DFT results

formula	symmetry	theory	result	experimental value
KHf8C2N8	P2/m	r²SCAN	density 10.00 g/cm³; energy above competing phases 42 meV/atom; cohesive energy 7.20 eV/atom; states at Fermi level 0.08 per eV per atom	-
RbYTe2	R-3m	r2SCAN+rVV10	density 4.83 g/cm³; energy above competing phases -141 meV/atom; cohesive energy 4.19 eV/atom	-
Sc2ZrN2	R-3m	r2SCAN+rVV10	density 4.84 g/cm³; energy above competing phases 67 meV/atom; cohesive energy 6.54 eV/atom; states at Fermi level 0.23 per eV per atom	-
Hg4Hf5N4	R-3m	r²SCAN	density 13.75 g/cm³; energy above competing phases 51 meV/atom; cohesive energy 5.23 eV/atom; states at Fermi level 0.35 per eV per atom	-
Ni8OSe15	P1	r²SCAN	density 6.34 g/cm³	-
YAc8Sc7O24	P-1	r²SCAN	density 7.62 g/cm³; energy above competing phases 9 meV/atom; cohesive energy 7.02 eV/atom	-
Hf6NbN8	Fm-3m	GGA-PBEsol	density 11.96 g/cm³; energy above competing phases 31 meV/atom; states at Fermi level 0.27 per eV per atom	-
SrCuGa	P213	r²SCAN	density 5.19 g/cm³; cohesive energy 3.18 eV/atom; states at Fermi level 0.245 per eV per atom	-
Fr2Si4O9	P6_3/m	r²SCAN	density 5.70 g/cm³; energy above competing phases 43 meV/atom	-
Sr7NdAl4Ta4O24	P-43m	r²SCAN	density 6.95 g/cm³; energy above competing phases 38 meV/atom; states at Fermi level 0.20 per eV per atom	-
Ba8Bi2O11	Cm	r²SCAN	density 6.59 g/cm³; energy above competing phases 48 meV/atom; cohesive energy 4.91 eV/atom	-
α-lithium aluminate	-	r²SCAN	density 3.43 g/cm³; energy above competing phases -86 meV/atom; cohesive energy 5.68 eV/atom	density 3.401 g/cm³ (α)
MgB2O4 (magnesium metaborate)	P2_1	r²SCAN	density 3.15 g/cm³; energy above competing phases 23 meV/atom; cohesive energy 6.37 eV/atom	-
CaAlGeN3	Cc	r²SCAN	density 4.01 g/cm³; energy above competing phases -11 meV/atom; cohesive energy 5.08 eV/atom	-
Al4V7O16	R-3m	r²SCAN	density 4.36 g/cm³; cohesive energy 6.27 eV/atom	-
4H-strontium manganite	P6_3/mmc	r2SCAN+U	density 5.42 g/cm³; energy above competing phases -31 meV/atom	-
Ba2HgO3	R-3m	r²SCAN	density 6.37 g/cm³; energy above competing phases 8 meV/atom; cohesive energy 4.26 eV/atom	-
CsPd4As2	R-3m	r²SCAN	density 7.68 g/cm³; energy above competing phases 45 meV/atom; cohesive energy 3.67 eV/atom; states at Fermi level 0.59 per eV per atom	-
CsZr2BTe2	P-3m1	r2SCAN+rVV10	density 6.30 g/cm³; energy above competing phases 196 meV/atom; cohesive energy 4.93 eV/atom; states at Fermi level 0.23 per eV per atom	-
Co2Ta4Se13	C2/m	r2SCAN+rVV10	density 7.46 g/cm³; energy above competing phases 50 meV/atom; cohesive energy 4.81 eV/atom; states at Fermi level 0.08 per eV per atom	-
Pd5PbAs	P4/mmm	r²SCAN	density 11.52 g/cm³; energy above competing phases -25 meV/atom; cohesive energy 4.11 eV/atom; states at Fermi level 0.43 per eV per atom	-
Sc7W3O20	P2_12_12	r2SCAN+U	density 5.64 g/cm³; energy above competing phases 35 meV/atom	-
Ag2Cd2AlV3O12	Cc	GGA-PBEsol	density 5.41 g/cm³; energy above competing phases 32 meV/atom	-
V8CoAl	P4/mmm	r²SCAN	density 6.10 g/cm³; energy above competing phases 65 meV/atom; cohesive energy 4.68 eV/atom; states at Fermi level 0.77 per eV per atom	-